Simulation summary

Pt(MeCp)Me3 adsorbed on bare W(110), coverage 0.88 per nm², intact; r2SCAN+rVV10 (remark: partly dissociated, with a bond stretched by over 18%; at best metastable, as a reacted form is lower in r2SCAN+rVV10); net QTAIM charge of the adsorbate: -1.88 e; Δφ upon adsorption: -0.96 eV
Ru(cyclo[CCHCHCHCHCH]) on the mixed Al/Ru-terminated RuAl(110) surface; rev-vdW-DF2 (remark: an adsorbate's ring lies on the surface, and has nearly left its metal); net atoms-in-molecules (AIM) charge of the adsorbate: -1.00 e; Δφ on adsorption at 1.01 nm² per adsorbate: -0.70 eV; highest unscaled harmonic adsorbate frequency ω_max: 3077 cm⁻¹